Calculated properties

| Formula | System | Method | Remark | C_Q(¹¹⁵In) [MHz] | η (EFG) |
|---|---|---|---|---|---|
| a-InGaZnO4 obtained at a quenching rate of 3 K ps⁻¹ | In atom (with a share of the trapped electrons; neighbours O at 2.14, 2.29 and 2.37 Å; H at 2.16 Å; nearest metal In at 2.96 Å; 1.62 Å from the defect) at an O vacancy holding one H (charge -1; as H on metal; the missing O was bonded to 3 In; nearest metals In at 1.6 Å, In at 2.1 Å, In at 2.2 Å, Ga at 2.9 Å and Ga at 3.5 Å) | r2SCAN | such values missed their lab check, which had only other elements; a learned potential made the glass; metals trap two of the electrons, and in HSE06 such forms are almost never as stable as charge +1 | -406 | 0.39 |